Computed values

DFT-r2SCAN run on Na2Li2PbO4 [C2] finished: mass per unit volume = 5.51 g/cm3, E_hull (compound itself excluded from the hull) = 34 meV/atom, E_coh = 3.78 eV atom⁻¹